DFT (PBE) run on zirconium silicon sulfide (space group Cmme), neutral Si on the S site (Si_S), (110) biaxial strain ε = +1.6%, 24-atom cell, relative to the pure elements (remark: doubtful: it includes the strain energy of another functional's geometry) finished: energy of formation = 2.83 eV
revPBE run on (10-11)-oriented Cu4Al surface (space group R-3m), 9.2 Å slab finished: computed VBM–CBM gap = 0.00 eV
DFT (PBEsol) run on Ti2WSi6, (100)-oriented film, ~8 Å slab cut parallel to the {001} planes of the tetragonal parent structure finished: D(E) averaged from about 0.2 eV below to about 0.2 eV above EF = 0.469 states/eV per atom
MACE-MPA-0+D3(BJ) (machine-learned potential) run on ordered Ga0.5Al0.5As0.5P0.5 (space group P3m1) finished: average volume per atom = 21.5 Å3/atom
HSE06+D3(BJ) run on (010)-oriented PbZnO2 surface (space group P2_1/m), 9.2 Å slab (remark: doubtful: the cells may differ in a second way, such as a distortion that only some of them made, so their differences needn't come from the stated change) finished: computed smallest direct gap = 3.610 eV
DFT-LDA run on GaBP2 (space group P3m1), Si substituting for Ga, 1 in 9 (remark: doubtful) finished: M_tot per cell = 0.000 μ_B, largest local magnetic moment (spin contribution) = 0.000 μ_B
WC run on BaSrTi2O6 (space group Fm-3m) (remark: doubtful: it includes the strain energy of another functional's geometry) finished: energy of mixing ΔE_mix (reference states: SrTiO3 and BaTiO3, both in space group I4/mcm) = 7.797 meV atom⁻¹
r2SCAN meta-GGA run on InB2PAs2 (space group P3m1), substitutional C on the B site (C_B) (next to 4 As), site fraction 1/8 finished: substitution energy E_sub = 2.93 eV
WC run on beta-silicon nitride, substitutional S on the N site (S_N) (site 1 of 2), site fraction 1/16 (remark: doubtful) finished: M_tot per cell = 0.150 μ_B, largest local magnetic moment (spin contribution) = 0.010 μ_B
DFT (PBE) run on Ti3Sn (space group Cmcm), (001) surface, 7.1 Å film finished: computed VBM–CBM gap = 0.00 eV
DFT (PBE) run on ordered LiZnAs0.25P0.75 (space group P-43m) (remark: doubtful) finished: static relative permittivity = 16.9
PBE+D3 run on (111)-oriented fcc gold surface, 9.4 Å slab finished: WF = 5.22 eV [measured: work function 5.3 eV (single crystal, (111) face)]
DFT (PBEsol) run on (100)-oriented Zr4AgCu surface (space group C2/m), 17.1 Å slab finished: D(E) averaged from about 0.2 eV below to about 0.2 eV above EF = 1.067 states/eV per atom
DFT-LDA run on ordered Hf0.5Zr0.5SeTe (space group P2/m) finished: D(E) averaged from about 0.2 eV below to about 0.2 eV above EF = 0.228 states/eV per atom
PBE0 run on SnSi2CGe2 (space group P3m1), substitutional Ga on the Sn site (Ga_Sn) (4-fold site), site fraction 1/6 (remark: doubtful) finished: M_tot per cell = 0.500 μ_B, largest local magnetic moment (spin contribution) = 0.065 μ_B
PET-OMAD-S (machine-learned potential) run on Rb2Pd3Se4 (space group Fddd) finished: average volume per atom = 26.4 Å3/atom
DFT (PBE) run on Ba2AlSb, (010)-oriented film, thickness t ≈ 10 Å (ordered-cell indices), P substitution at the outermost Sb sites finished: average nearest-neighbor distance = 3.039 Å, thickness between the outermost atoms = 8.088 Å, first-neighbor distance from a substitutional site to the film's host atoms = 2.627 Å
DFT-LDA run on (11-20)-oriented dicalcium nitride surface (space group R-3m), 8.9 Å slab finished: D(E) averaged from about 0.2 eV below to about 0.2 eV above EF = 0.335 states/eV per atom
DFT (PBE) run on (110)-oriented chalcopyrite magnesium silicon phosphide surface, 8.1 Å slab finished: IP = 5.36 eV
r2SCAN+rVV10 run on niobium oxide diiodide (space group C2) finished: ΔHf = -1.67 eV/atom
DFT (PBE) run on NbSSe (space group P3m1) finished: D(E) averaged from about 0.2 eV below to about 0.2 eV above EF = 0.567 states/eV per atom, average Fermi velocity = 4.742 10⁵ m/s
PBE0@PBE run on CaCdF4 (space group P4/mmm) finished: computed smallest direct gap = 7.124 eV
r2SCAN+D4 run on (100)-oriented cotunnite-type calcium hydride surface (space group Pnma), 11.8 Å slab finished: IP = 5.67 eV
PBE+D3(BJ) run on ordered WSe1.5S0.5 (space group Cm), two-dimensional crystal, 2-layer-thick film finished: cleavage energy = 0.60 J m⁻²